## bare C54-TiSi2(001), reaction HfCp(NMe2)3 → Hf(NMe2)3* + C5H5* (HfCp(NMe2)3 = (cyclopentadienyl)tris(dimethylamido)hafnium), 1.57 nm² cell, gas at 10 Pa
transition-state theory on optB88-vdW//r²SCAN+rVV10 results
remark: r2SCAN+rVV10 missed its lab check on sticking probabilities; a higher saddle may lie on the way; the adsorbed molecule has a nearly broken bond; the slab has a lower form; with estimated vibrations
log10[k(250 °C)/s⁻¹] for the adsorbed precursor state reacting: 7.0

## titanium diboride (P6/mmm), point defect W_Ti, rich limits set by the pure elements or spontaneous vacancies, ignoring other compounds
optB86b-vdW on r²SCAN geometries results
remark: not checked against measurements; may not be converged with the cell's size
solution energy of W under Ti-rich conditions, relative to bulk W: 2.11 eV
solution energy of W under B-rich conditions, relative to bulk W: -1.18 eV

## the reaction Al(C2H5)2* → Al(C2H5)* + C2H5* on Al-terminated Al3Ta(110)
r²SCAN+rVV10//rev-vdW-DF2 results
remark: this method puts whole depositions too far uphill
energy of reaction with all species adsorbed separately: 0.29 eV

## reaction Ta((CH3)3CN)(N(CH3)2)(NH3)* → Ta((CH3)3CN)(NH3)* + N(CH3)2* on N-terminated ε-TaN(10-11)
RPBE//rev-vdW-DF2 results
remark: this method puts whole depositions too far uphill
energy of reaction with all species adsorbed separately: 0.05 eV

## amorphous In-Ga-Zn oxide (In:Ga:Zn = 1:2:1), O atom (neighbours Ga at 1.85 Å (which has 4 O), Ga at 1.86 Å (5 O), In at 2.23 Å (6 O)), defect-free, quenched sample 1, 1 eV broadening, energy scale calibrated to ZnO's measured peak
r²SCAN with half a core hole results
remark: such values missed their lab check; a learned potential made the glass
O K-edge absorption onset at a cross section of 0.25 Mb: 532.21 eV
intensity-weighted mean energy of the O K-edge absorption (528–548 eV): 538.91 eV
position of the 1st of 2 absorption peaks at the O K edge: 533.7 eV
O K-edge absorption peak energy (2nd of 2 peaks): 538.4 eV

## gas-phase reaction [Hf(NHMe)4]2 → 2 Hf(NHMe)4
a collision-limit estimate on r²SCAN-D4//PBE0-D3(BJ) results
remark: not checked against measurements
log10 k∞ (s⁻¹), upper bound, 200 °C: 5.9
log10 k∞ (s⁻¹), upper bound, 300 °C: 8.7
log10 k∞ (s⁻¹), upper bound, 400 °C: 10.6

## CH2OH_ads on cobalt (0001)
rev-vdW-DF2 results
nearest surface Co distance from adsorbate C: 2.05 Å
nearest surface Co distance from adsorbate O: 2.12 Å
longest C-H bond length in the adsorbate: 1.13 Å
d(C–O) in the adsorbate: 1.47 Å
d(O–H) in the adsorbate: 0.98 Å

## superlattice of alternating (110) layers of perovskite SrTiO3 and LaAlO3, 1 and 1 cation planes in turn, stress-free, space group Pmma, pseudocubic axes a ≤ b
DFT-PBEsol results
remark: the same calculation in r2SCAN+rVV10 missed its lab check; its symmetry isn't settled; omits the quantum motion that keeps real SrTiO3 non-polar
soft-mode wavenumber along a: 99 1/cm
wavenumber of the soft transverse optical phonon polarised along b: 99 1/cm
soft phonon frequency for polarization along c: 149 1/cm
ratio of the soft-mode dielectric strength to the ionic permittivity along a: 0.32
fraction of the b-axis ionic permittivity due to the soft mode: 0.32
soft-mode fraction of the ionic dielectric constant along c: 0.60

## InGaZnO4 in the amorphous state, O atom (neighbours Ga at 1.85 Å (which has 5 O), In at 2.14 Å (6 O), In at 2.24 Å (6 O)), defect-free, quenched sample 2, 1 eV broadening, energy scale calibrated to ZnO's measured peak
r²SCAN with half a core hole results
remark: such values missed their lab check; a learned potential made the glass
O K-edge XANES peak energy (peak 5 of 6): 542.2 eV
O K-edge XANES peak energy (peak 6 of 6): 546.4 eV

## a free-standing (110) film of 4 cation layers cut from tetragonal (P42/nmc) Hf0.5Zr0.5O2, indexed on a 3.6 × 3.6 × 5.2 Å cell, Hf and Zr in alternate planes, bare, held to its symmetry
r²SCAN+rVV10 results
remark: not checked against measurements; keeps its phase only while its symmetry is held; the k-mesh can miss a band edge
mean ionization potential (IP) of the top and bottom surfaces: 7.39 eV
depth of the conduction band minimum below the vacuum level, averaged over both faces: 3.88 eV
computed band gap (counting any surface states): 3.51 eV

## CCHCHCHCCC* → CCCHCHCCC* + H* on Mo(110)
rev-vdW-DF2 results
remark: the barrier may be far too high, as the path may not begin at the reactant's lowest pose
transition-state C–H bond length for the bond being broken: 1.51 Å
magnitude of the imaginary frequency at the transition state in the rigid-slab approximation: 843 1/cm
net adsorbate charge at the transition state from Bader analysis: -2.91 e
ZPVE correction to the forward barrier height: -0.13 eV

## gaseous Ga(allyl)Me2⁺, doublet, cation of: (allyl)dimethylgallium
ωB97X-D3(BJ) results
zero point energy (ZPE): 3.848 eV

## HCO* -> CH* + O* on IrSi(011) with Si termination, in the b < a < c setting
RPBE//rev-vdW-DF2 results
energy barrier for the surface reaction from the adsorbed initial state: 1.22 eV

## gas-phase unimolecular decomposition of the Ge(O)H2 cation to Ge(O)H + H⁺
ωB97M-V//ωB97X-D3(BJ) results
remark: not checked against measurements; the ion is at best metastable
energy change on dissociation at 0 K: 6.59 eV

## α-quartz silica (P3221), As_Si–F_O complex, charge -2, atom: F with 1 Si at 1.74 Å, part of the defect
HSE06 ΔSCF on r²SCAN geometries results
remark: such values missed their lab check, which had only other elements
F 1s core-level binding energy shift relative to substitutional F on the O site in charge state +1: -7.76 eV

## reaction Ru(C2H5)Cp(CO)2* → Ru(C2H4)Cp(CO)2* + H* on Ru(0001) precovered with 1.3 (Cp) per nm², 1.59 nm² cell
harmonic transition-state theory on r²SCAN+rVV10//rev-vdW-DF2 results
remark: the same calculation in rev-vdW-DF2 missed its lab check on clean surfaces' barriers; may be too fast, as any rise to the separated fragments isn't counted
200 °C forward rate constant, log10(k/s⁻¹): 6.0
300 °C forward rate constant, log10(k/s⁻¹): 7.1
400 °C forward rate constant, log10(k/s⁻¹): 7.9
decadic logarithm of the reactive sticking coefficient at 300 °C in the absence of blocking by the layer: 0.0

## gaseous Pd(allyl)F⁺, cation of: (allyl)fluoropalladium
ωB97M-V//ωB97X-D3(BJ) results
ground-state spin multiplicity (2S + 1): 2

## N on O's site in amorphous In-Zn oxide (In:Zn = 5:1), at an O site originally bonded to Zn at 1.87 Å, Zn at 1.91 Å, In at 2.03 Å
DFT-r2SCAN results
remark: a learned potential made the glass; not checked against measurements, and a related check on crystals missed; a single hole may be bound too weakly; one site in one model
charge-state transition level (+/0) under the CBM: 0.17 eV
charge-state transition level (+/0) referenced to the VBM: 0.86 eV

## In–N bond oxidation in In(OH)2(H2O)-NH2 (InN cluster model) by aqueous Br2, 3 further explicit waters, etchant at 1 mol/L, multistep oxidation
ωB97M-V/SMD//B3LYP-D4 results
remark: this method missed its lab check; no saddle was found, so a constrained structure stands in for it; includes the metal's uptake of water; the metal may hold too few waters
ΔG of TS1 for N-Br bond formation at 25 °C with respect to the separate reactants: 65.7 kJ/mol

## Ca-Hf co-doped wurtzite AlN with 8.33% Ca and 8.33% Hf on the cation sites, stress-free, one quasi-random Al40Ca4Hf4N48 cell
r²SCAN+rVV10 results
static relative permittivity εr normal to c at constant strain: 8.72
static dielectric constant along c at fixed strain: 10.94

## oxygen interstitial defect in a-In-Zn-O, In/Zn = 1/5, at a site where it rests at charge 0 as a peroxide ion, with O bonded to Zn at 1.99 Å, In at 2.21 Å, and O bonded to Zn at 2.03 Å, In at 2.20 Å, In at 2.47 Å
DFT-HSE06 results
remark: a learned potential made the glass; not checked against measurements, and a related check on crystals missed; a single hole may be bound too weakly; one site in one model; includes a lasting rearrangement of the glass
effective correlation energy U: -0.88 eV

## gas-phase reaction Zr(OMe)4(PMe3) → Zr(OMe)4 + PMe3
a collision-limit estimate on CCSD(T)//PBE0-D3(BJ) results
remark: not checked against measurements
log10 k∞ (s⁻¹), upper bound, 200 °C: 12.4

## gas-phase reaction ZnCl2(CO) → ZnCl2 + CO
CCSD(T)//PBE0-D3(BJ) results
remark: not checked against measurements
BDE at 298 K: 17.5 kJ/mol

## indium zinc oxide (amorphous, 2 In per 1 Zn), O atom (bonded to 1 In and 3 Zn; 3.24 Å from the defect) at an O vacancy (charge +2; the missing O was bonded to 3 In; nearest metals In at 2.2 Å, In at 2.4 Å, In at 2.6 Å, In at 3.2 Å and Zn at 3.3 Å)
HSE06 on r²SCAN geometries results
remark: such values missed their lab check; a learned potential made the glass
¹⁷O quadrupolar coupling constant C_Q: 1.80 MHz

## transition structure for the gas-phase conversion of MoCl5 and Si(NH2)4 into Mo(NH2)Cl4 and SiCl(NH2)3, doublet path; second reactant: a molecular model of an amino group; surface modeled: silicon nitride
ωB97X-D3(BJ) results
imaginary frequency magnitude: 170 1/cm
Hirshfeld fragment charge (first reactant): -0.05 e
net spin population (α − β) on the first reactant moiety: 1.00

## oxygen vacancy (V_O) close to the interface between amorphous Al2O3 and amorphous InGa3Zn2O8, 1.6 Å into the amorphous InGa3Zn2O8 from interface 2, at a site bonded to 1 Ga + 2 Zn
TASK results
remark: one site in one model; a metastable level in HSE06; the same calculation in HSE06 missed its lab check
+1/0 trap level above the valence band edge of amorphous InGa3Zn2O8: 1.70 eV

## isolated system of one neutral magnesium atom and one neutral silver atom, lowest electronic state found, head-on collision, by centre-of-mass energy
scalar-relativistic LDA results
remark: not checked against measurements
distance of closest approach r0 at E = 1000 eV: 0.513 Å
distance of closest approach r0 at E = 3000 eV: 0.3433 Å

## SiH3CH3 adsorbed on δ-Ni2Si(100) (b < a < c setting) with Ni termination
rev-vdW-DF2 results
remark: this method missed its lab check on binding energies
harmonic ΔG_ads at 200 °C, 10 Pa: -0.60 eV
harmonic ΔG_ads at 300 °C, 10 Pa: -0.36 eV
harmonic ΔG_ads at 400 °C, 10 Pa: -0.12 eV

## LaCl3(10-10), reaction La(OiPr)* + Cl* + iPrOH(g) → La(OiPr)2* + HCl(g) at a top La atom (originally bonded to 8 Cl), 1.96 nm² cell
r²SCAN+rVV10 results
remark: not checked against measurements
energy of reaction for ligand uptake: 0.45 eV

## product complex of the gas-phase protolysis Nb((CH3)3CN)(N(CH3)2)3 + HCl → Nb((CH3)3CN)(N(CH3)2)2Cl + HN(CH3)2, singlet
ωB97X-D3(BJ) results
Nb–N distance (bond broken in the reaction): 2.41 Å
Mayer bond order (MBO) of the Nb–N bond cleaved during the reaction: 0.34
H–Cl distance (bond broken in the reaction): 2.63 Å
Mayer bond order (MBO) of the H–Cl bond cleaved during the reaction: 0.00
r(Nb–Cl) for the bond made in the reaction: 2.46 Å
Mayer bond order of the Nb–Cl bond formed in the reaction: 0.83

## copper (Fm-3m), cleavage along a (111) plane doped with Ca at Cu sites, 4.52 Ca per nm² or 1 per 4 primitive cells of the plane, neutral cell, cut between atomic planes 2.06 Å apart, with Ca on the relaxed surface after cleaving
DFT-r2SCAN results
net Bader charge of calcium: 1.33 e
nearest Ca–Cu separation: 2.879 Å
Ca height above the topmost host atom: 1.38 Å

## polar o-HfO2 with 3.12% of the cations replaced by Ca and 1.56% of the O sites left vacant as compensation, (111) film at -1% biaxial strain, one quasi-random Hf31CaO63 cell, uniform polarization reversal with the polar and spacer layers swapping roles
r²SCAN+rVV10 results
remark: not checked against measurements
ΔE(reversed − initial), same dopant site occupancy: 22.7 meV per formula unit
half of the polarisation reversal 2P_s along the c-axis: 52.2 μC cm⁻²
out-of-plane Ps: 30.8 μC cm⁻²